First-principles data

F-43m GaAs(110) on Fd-3m Si(110)
functional: HSE06
valence-band offset (GaAs minus Si): 0.10 eV
measured: the interface of Si with GaAs: valence band offset = 0.05 eV (in size, GaAs layer deposited on Si, strain state unknown)

Ga(010) bonded to TiC(001) (rock salt structure)
functional: r2SCAN+rVV10
work of separation W_sep: 1.94 J m-2
effective work of adhesion min(W_sep, 2γ_metal): 1.94 J m-2
wetting angle: 62 deg
vertical distance across the interface: 1.95 Å

crystalline Mo3HfN4 on amorphous Al2O3 with 2 O/nm² between them
functional: r2SCAN with HSE06 band edges
remark: a learned potential made the glass; doubtful
p-type Schottky barrier: 3.891 eV

1L WSSe (S side down)/Pt(111)
functional: r2SCAN+rVV10 with HSE06 band edges
remark: this method failed a lab check: a barrier's change between two contacts, against spectra
n-type Schottky barrier: 0.846 eV
p-type Schottky barrier: 1.084 eV